Calculated properties

Crystal, Space group, Case, Method, Remark, N↑ − N↓ summed over all Hf atoms [electrons], N↑ − N↓ summed over all La atoms [electrons], N↑ − N↓ summed over all O atoms [electrons], N↑ − N↓ summed over all Y atoms [electrons]
monoclinic HfO2, No. 14, "yttrium–lanthanum defect pair (YHf–LaHf), defect charge -1, electron spin 1/2, point symmetry ~C1", DD-PBE0 on HSE06 geometries, this charge is never the stable one, -0.01, 0.03, 0.99, -0.01